crystal; space group; functional; result
Bi2In4S9; No. 165; HSE; "calculated E_g (direct) 2.18 eV; density 5.41 g cm⁻³; formation energy ΔE_cp relative to the most competing phases 62 meV per atom"
Cu2SiSe2S; No. 36; HSE; "calculated E_g (direct) 2.20 eV; calculated band gap in the presence of spin-orbit coupling 1.93 eV; density 4.81 g cm⁻³; formation energy ΔE_cp relative to the most competing phases 22 meV per atom"